rhombohedral AuK₃SeS in R3c | LDA | highest zone-centre vibration of the computed cell 349.2 cm⁻¹ | energy of mixing from K3AuSe2 and K3AuS2 in the R-3c structure 1.972 meV/atom
monoclinic TiHfS₂Se₂ in P2/m | r²SCAN+D3(BJ) | highest zone-centre vibration of the computed cell 327.3 cm⁻¹
AgAlS2 in Pna21 | r2SCAN | highest zone-centre vibration of the computed cell 461.9 cm⁻¹
zinc-blende SiGe in F-43m | PBEsol | highest zone-centre vibration of the computed cell 406.6 cm⁻¹
Be3ZnSe4 in P-43m | PBEsol | highest zone-centre vibration of the computed cell 556.6 cm⁻¹ | energy of mixing from ZnSe and BeSe in the F-43m structure 21.91 meV/atom
SrCd2AgZn in Fmm2 | MACE-MPA-0 (machine-learned potential) | highest zone-centre vibration of the computed cell 153.4 cm⁻¹
monoclinic I₂BrF in C2/m | r²SCAN+D3(BJ) | highest zone-centre vibration of the computed cell 408.5 cm⁻¹ | energy of mixing from IBr and IF in the Cmcm structure -6.159 meV/atom
B2 RuSc | r2SCAN | highest zone-centre vibration of the computed cell 262.7 cm⁻¹ | Poisson's ratio (Hill average) 0.332 | longitudinal speed of sound in a polycrystal 5.552 km/s | transverse speed of sound in a polycrystal 2.784 km/s | elastic Debye temperature 366.1 K